Relaxed structures from a DFT study of Zn at the (11-24)[1-100] symmetric tilt grain boundary in hcp Ru

They can include metastable forms and reference structures, such as a clean host or a free molecule. Learned potentials proposed many of the starting structures, and made any amorphous part.

A bicrystal and its third vector (Ru119Zn), relaxed in r2SCAN:
120
Lattice="4.6836 -6.8859 0 4.6836 6.8859 -0.0001 -0.0003 -0.0002 25.7786" pbc="T T T"
Ru 4.289 -2.727 0
Ru 2.739 0.712 0
Ru 7.419 0.712 0
Ru 4.289 4.156 0
Ru 5.077 -5.181 1.161
Ru 1.948 -1.739 1.163
Ru 6.635 -1.738 1.163
Ru 5.075 1.705 1.162
Ru 4.276 -0.719 1.78
Ru 2.749 2.722 1.779
Ru 7.434 2.724 1.778
Ru 4.275 6.166 1.781
Ru 5.043 -3.055 2.616
Ru 1.983 0.385 2.619
Ru 6.666 0.388 2.615
Ru 5.043 3.83 2.619
Ru 4.253 -5.436 3.559
Ru 2.772 -1.993 3.558
Ru 7.453 -1.996 3.561
Ru 4.254 1.448 3.561
Ru 5.073 -0.931 4.336
Ru 1.952 2.511 4.336
Ru 6.635 2.515 4.334
Ru 5.071 5.957 4.334
Ru 4.3 -3.317 5.188
Ru 2.724 0.127 5.192
Ru 7.407 0.129 5.187
Ru 4.301 3.57 5.188
Ru 5.08 -5.689 6.006
Ru 1.945 -2.251 6.01
Ru 6.63 -2.245 6.007
Ru 5.078 1.191 6.013
Ru 4.289 -1.198 6.88
Ru 2.732 2.243 6.878
Ru 7.422 2.245 6.876
Ru 4.288 5.686 6.876
Ru 5.062 -3.572 7.695
Ru 1.957 -0.131 7.697
Ru 6.639 -0.13 7.686
Ru 5.065 3.31 7.696
Ru 4.298 -5.955 8.544
Ru 7.416 -2.511 8.546
Ru 4.29 0.932 8.543
Ru 2.73 -2.511 8.555
Ru 5.111 -1.445 9.332
Ru 1.91 2.014 9.34
Ru 6.605 1.997 9.326
Ru 5.106 5.436 9.321
Ru 7.397 -0.38 10.229
Ru 4.316 -3.838 10.275
Ru 2.691 -0.385 10.264
Ru 4.32 3.046 10.274
Ru 5.08 -6.175 11.105
Ru 6.622 -2.759 11.083
Ru 1.918 -2.718 11.122
Ru 5.081 0.709 11.054
Ru 4.267 -1.722 11.733
Ru 2.736 1.723 11.732
Ru 7.406 1.738 11.734
Ru 4.292 5.18 11.736
Ru 5.093 -4.172 12.889
Ru 1.933 -0.71 12.89
Zn 6.605 -0.697 12.89
Ru 5.068 2.707 12.89
Ru 4.267 -1.722 14.046
Ru 2.736 1.723 14.047
Ru 7.406 1.738 14.045
Ru 4.292 5.18 14.043
Ru 5.08 -6.175 14.674
Ru 6.622 -2.759 14.696
Ru 1.919 -2.718 14.658
Ru 5.081 0.709 14.725
Ru 4.316 -3.837 15.504
Ru 2.691 -0.385 15.515
Ru 7.397 -0.38 15.55
Ru 4.32 3.046 15.505
Ru 5.111 -1.445 16.447
Ru 1.911 2.014 16.439
Ru 6.605 1.997 16.453
Ru 5.107 5.436 16.458
Ru 4.298 -5.955 17.235
Ru 2.73 -2.511 17.225
Ru 7.416 -2.511 17.233
Ru 4.29 0.932 17.236
Ru 5.062 -3.572 18.084
Ru 1.958 -0.131 18.082
Ru 6.639 -0.13 18.093
Ru 5.066 3.31 18.083
Ru 4.289 -1.199 18.9
Ru 2.732 2.243 18.901
Ru 7.422 2.244 18.903
Ru 4.288 5.686 18.903
Ru 5.081 -5.69 19.773
Ru 1.945 -2.251 19.769
Ru 6.63 -2.245 19.773
Ru 5.078 1.191 19.766
Ru 4.3 -3.317 20.592
Ru 2.724 0.126 20.587
Ru 7.407 0.129 20.592
Ru 4.301 3.57 20.591
Ru 5.073 -0.932 21.443
Ru 1.952 2.511 21.444
Ru 6.635 2.515 21.445
Ru 5.071 5.957 21.446
Ru 4.253 -5.436 22.22
Ru 2.772 -1.993 22.221
Ru 7.453 -1.997 22.219
Ru 4.254 1.448 22.219
Ru 5.043 -3.056 23.163
Ru 1.983 0.385 23.16
Ru 6.665 0.388 23.164
Ru 5.043 3.83 23.16
Ru 4.276 -0.72 23.999
Ru 2.749 2.722 24
Ru 7.433 2.723 24.001
Ru 4.275 6.166 23.998
Ru 5.077 -5.182 24.618
Ru 1.948 -1.739 24.616
Ru 6.635 -1.738 24.616
Ru 5.075 1.705 24.617

A bicrystal and its third vector (Ru59Zn), relaxed in r2SCAN:
60
Lattice="4.6836 0 0.0003 0 6.8859 -0.0002 0.0017 -0.0008 25.7854" pbc="T T T"
Ru 2.739 0.714 0.001
Ru 4.292 4.159 0
Ru 0.4 1.708 1.162
Ru 1.955 5.15 1.164
Ru 2.753 2.725 1.776
Ru 4.281 6.17 1.778
Ru 1.988 0.387 2.619
Ru 0.365 3.833 2.618
Ru 4.258 1.456 3.558
Ru 2.776 4.896 3.558
Ru 1.956 2.518 4.333
Ru 0.393 5.962 4.333
Ru 2.73 0.133 5.186
Ru 4.304 3.575 5.184
Ru 0.4 1.197 6.013
Ru 1.95 4.641 6.008
Ru 2.739 2.248 6.875
Ru 4.293 5.692 6.878
Ru 0.385 3.316 7.697
Ru 1.959 6.759 7.685
Ru 4.299 0.94 8.539
Ru 2.736 4.378 8.547
Ru 1.924 2.017 9.338
Ru 0.427 5.448 9.329
Ru 2.71 6.515 10.222
Ru 4.313 3.05 10.285
Ru 0.397 0.709 11.059
Ru 1.935 4.131 11.083
Ru 2.733 1.724 11.74
Ru 4.275 5.174 11.75
Ru 0.408 2.703 12.894
Zn 1.924 6.185 12.893
Ru 2.732 1.719 14.046
Ru 4.273 5.169 14.035
Ru 0.395 0.704 14.727
Ru 1.934 4.126 14.703
Ru 4.312 3.045 15.502
Ru 2.709 6.509 15.564
Ru 1.922 2.012 16.448
Ru 0.425 5.441 16.458
Ru 4.297 0.933 17.247
Ru 2.735 4.373 17.24
Ru 0.383 3.309 18.09
Ru 1.957 6.752 18.101
Ru 2.737 2.242 18.911
Ru 4.291 5.686 18.909
Ru 0.399 1.19 19.774
Ru 1.947 4.635 19.779
Ru 2.727 0.127 20.6
Ru 4.302 3.569 20.602
Ru 1.954 2.512 21.454
Ru 0.391 5.956 21.454
Ru 4.255 1.45 22.227
Ru 2.773 4.891 22.228
Ru 1.986 0.383 23.169
Ru 0.363 3.827 23.169
Ru 2.751 2.722 24.012
Ru 4.278 6.164 24.005
Ru 0.395 1.702 24.625
Ru 1.952 5.147 24.621
